According to N12, a neutral In vacancy (site 2 of 3) in Ca2RhIn8 (space group P4/mmm) (33-atom cell, from the pure elements) (remark: doubtful: it includes the strain energy of another functional's geometry) has a formation energy E_f of 1.31 eV.
According to HISS+SOC, a (10-10) thin film of Pt3GeBi5 (thickness t ≈ 11 Å (ordered-cell indices), As substitution at the outermost Bi sites) has a calculated energy band gap of 0.00 eV.